BiAg5O5 in C2/m, #12 by MACE-MPA-0 (machine-learned potential) (remark: without LO-TO splitting) => maximum zone-center phonon frequency (no LO-TO splitting) 380 cm⁻¹
Al5Zn2Ti in C2/m, #12 by DFT-PBEsol => volume per atom 15.7 Å3/atom
CH2ClI in Pna21, -1% biaxial strain in the (001) plane by HSE06+D3(BJ) => computed min. direct gap 4.643 eV, directionally averaged hole effective mass (harmonic mean) 2.389 m₀
TiZrPb2O6 in Fm-3m, #225 by DFT-PBEsol => bulk modulus K 180 GPa [expt.: PbZr0.5Ti0.5O3 (alloy): bulk modulus = 76 GPa (ceramic, sample possibly porous)]
ZnBeSeTe in R3m, #160 by GW (G0W0@r²SCAN) => computed bandgap energy 2.89 eV
Ga4In3P3As4 in R3m, #160 by DFT-HSE06 => computed bandgap energy 0.72 eV
Mg7S5Se2 in R-3m, #166 by DFT-HSE06 => computed min. direct gap 3.837 eV
BiSnInAg3 in R3, #146, under +4.5% shear between [0001] and [1-100] by PET-OMat-S (machine-learned potential) (remark: doubtful: the cells may differ in a second way, such as a distortion that only some of them made, so their differences needn't come from the stated change) => strain-induced change in total energy 0.339 meV/atom, shearing stress 0.173 GPa
AlAg3F8 in C222, #21, uniaxial strain ∥ [100]: -1% by DFT-r2SCAN => unit cell dimension a 5.508 angstrom, b lattice parameter 10.63 angstrom, cell length c 6.282 angstrom, ρ 4.539 g/cm^3, mean distance to the closest neighbouring atom 1.946 angstrom, distance from fluorine to the closest atom in its first coordination shell 1.789 angstrom
Ag3C in P6322 by rSCAN => volume per atom 15.5 Å3/atom
Ti4MoWNi2 in P4/mmm by PBEsol+DMFT => highest long-lived on-site d-electron moment in the paramagnetic (PM) phase 0.104 μB, maximum instantaneous local moment of a d shell 1.740 μB, QP mass enhancement 1.163
CoTa in P21/m, #11 by PET-OMat-S (machine-learned potential) => volume per atom 14.4 Å3/atom
V2ZrS4 in Cm, #8, in the ZrV2Se4 lattice by DFT (LDA) => average DOS within approximately ±0.2 eV of the Fermi level 0.565 states/eV per atom, maximum local spin moment 2.340 μB
AlBr2I in C2/m, #12 by vdW-DF => average electron effective mass 1.21 m₀
Zr3Ba4Se10 in I4/mmm, #139 by DFT-HSE06 => computed bandgap energy 0.69 eV
Hf3Si3N8 in R3, +1.5% biaxial strain in the (0001) plane by HSE06@PBE => computed min. direct gap 4.018 eV
Li2IrHg in I4/mmm, #139 by LAK (remark: doubtful: it includes the strain energy of another functional's geometry) => formation energy 0.04 eV per atom
Co8InGeAl6 in Fmmm by DFT-PBEsol => volume per atom 11.8 Å3/atom
Zn7Pt in Fm-3m, #225, biaxially strained by +1.5% in the (110) plane, cell otherwise fixed by DFT-PBEsol => average DOS within approximately ±0.2 eV of the Fermi level 0.242 states/eV per atom, mean biaxial stress (tension positive) 3.734 GPa
Sn4SSe3 in C2/m by optB86b-vdW => volume per atom 26.4 Å3/atom
MnFe2MgN in P4/mmm, +2% biaxial strain in the (001) plane by DFT (LDA) => magnetic moment 0.69 μ_B/atom
Mg4Pd2GaAl in P-6m2 by DFT-PBEsol => volume per atom 17.7 Å3/atom
SnTe2 in Pa-3, #205, initial structure: pyrite by rVV10 => longitudinal acoustic velocity (polycrystalline average) 2.559 km/s, isotropic aggregate VS 0.834 km/s, Debye characteristic temperature from elastic data 84.39 K
WMoCr2C2 in Pm by DFT-r2SCAN => average DOS within approximately ±0.2 eV of the Fermi level 0.710 states/eV per atom, arithmetic mean of the Voigt and Reuss shear moduli 157.3 GPa, Hill Young's modulus EH 403.4 GPa, ν_VRH 0.282, longitudinal acoustic velocity (polycrystalline average) 7.143 km/s, isotropic aggregate VS 3.936 km/s